Calculated properties

rev-vdW-DF2 run on Fe2Ge3 [P-4c2, tetragonal] finished: net spin moment = 0.00 μB per atom